- Zr₃SiO₈ in Immm, with the lattice vectors of Sn₃SiO₈: PBEsol hole conductivity effective mass (directional harmonic mean) 1.673 m_e
- Ge2SiN4 in Cc, -4.5% biaxial strain in the (010) plane, other dimensions held: PBEsol hole conductivity effective mass (directional harmonic mean) 1.174 m_e, avg. in-plane stress (+ = tension) -25.87 GPa
- TiSi₂O₆ in C2: r2SCAN hole conductivity effective mass (directional harmonic mean) 2.767 m_e
- Al₃InP₄ in R3m, +1.5% biaxial strain in (101̄0), no Poisson relaxation: mBJ hole conductivity effective mass (directional harmonic mean) 0.427 m_e
- Ge2N2O in Imm2, +3% uniaxial strain along [010], other dimensions held: GLLB-SC hole conductivity effective mass (directional harmonic mean) 1.487 m_e
- SnSi₂Ge₃ in C222₁: PBEsol hole conductivity effective mass (directional harmonic mean) 0.091 m_e, ΔE relative to the C222 configuration -11.17 meV per atom
- GeSiO₄ in C222₁, -1% [001] uniaxial strain: PBE hole conductivity effective mass (directional harmonic mean) 2.549 m_e
- pyrophanite (MnTiO3) in R-3: PBEsol hole conductivity effective mass (directional harmonic mean) 2.270 m_e, largest on-site spin moment 4.140 μB [lab value: ordered moment 4.55 μB (trigonal, for Mn, 4.2 K)]
- Ga5Al3N8 in Cm, +1.5% uniaxial strain along [001]: GLLB-SC hole conductivity effective mass (directional harmonic mean) 0.611 m_e
- HfSiO4 in P-6m2, -1.5% biaxial strain in the (0001) plane: PBEsol hole conductivity effective mass (directional harmonic mean) 1.923 m_e, E_strained − E_unstrained 4.650 meV per atom, avg. in-plane stress (+ = tension) -2.035 GPa
- SnMg₂Se₃ in Immm: PBEsol hole conductivity effective mass (directional harmonic mean) 0.205 m_e, Voigt–Reuss–Hill shear modulus 33.02 GPa, aggregate Young's modulus Y (VRH) 83.79 GPa, ν (Hill average) 0.269, longitudinal acoustic velocity (polycrystalline average) 4.595 km/s
- TiSnS₄ in P3m1, with the lattice vectors of SnGeS₄: PBE+D3(BJ) hole conductivity effective mass (directional harmonic mean) 0.785 m_e
- Sr2HfTiO6 in Pmm2, -1.5% biaxial strain in the (010) plane: r2SCAN+rVV10 hole conductivity effective mass (directional harmonic mean) 1.361 m_e
- Pb3Zr2SnO9 in Pm: WC (remark: doubtful) hole conductivity effective mass (directional harmonic mean) 0.773 m_e
- BaAl2SnO6 in R32: PBEsol (remark: doubtful: the gap is so narrow that the bands may be inverted) hole conductivity effective mass (directional harmonic mean) 1.158 m_e
- Al₄Ga₄P₇As in P3m1, -1% [0001] uniaxial strain: PBE+D3 hole conductivity effective mass (directional harmonic mean) 0.292 m_e